First-principles data

## bare monoclinic HfO2(-111), C atom (bonded to 2 H and C, and to Hf of the surface; one of 2 alike) of intact adsorbed C2H4, coverage 0.76 per nm²
PBEsol ΔSCF on r²SCAN+rVV10 geometries results
remark: its lab check passed, but had no case like this
C 1s core-level binding energy (CLBE, from the surface's pre-adsorption vacuum level, aligned to one measured peak): 290.10 eV

## α-cristobalite SiO2(101) with 4.9 single silanols per nm², C atom (in C10H23MoN3; bonded to N and 3 C; one of 2 alike) of the adsorbed product of the step O-Mo(NtBu)2(NMe2)* + O → O-Mo(NtBu)2(NMeCH2)* + OH (earlier: Mo(NtBu)2(NMe2)2 binds at O-H and loses NMe2 as HNMe2), coverage 0.61 per nm²
r²SCAN ΔSCF on r²SCAN+rVV10 geometries results
remark: its lab check passed, but had no case like this; the product may have lower forms
C 1s core-level binding energy (CLBE, from the surface's pre-adsorption vacuum level, aligned to one measured peak): 291.17 eV

## adsorbate-free Mo(110), C atom (bonded to 3 H and C; one of 4 alike) of intact adsorbed SiH3(NiPr2), adsorbate coverage of 0.89 per nm²
r²SCAN ΔSCF on r²SCAN+rVV10 geometries results
remark: its lab check passed, but had no case like this; at best metastable, as a reacted form is lower
E_B(C 1s) (E_F = 0, calibrated to one experimental line): 285.02 eV

## Si-terminated (0001) surface of 4H-SiC with one hydrogen atom adsorbed on each terminal Si, surface C atom (bonded to 4 Si, and to Ru of the adsorbate; 0.6 Å below the adsorbate-free surface's top heavy atom) beside reacted RuO4 (split into ORu (on C and Si) and 3 × OH (with H from the slab, on Si)), adsorbate coverage of 1.02 per nm²
HSE06 ΔSCF on r²SCAN+rVV10 geometries results
remark: its lab check passed, but had no case like this; other products may be lower
C 1s core-level binding energy (CLBE, from the surface's pre-adsorption vacuum level, aligned to one measured peak): 288.32 eV
C 1s CLS relative to the substrate component: 0.29 eV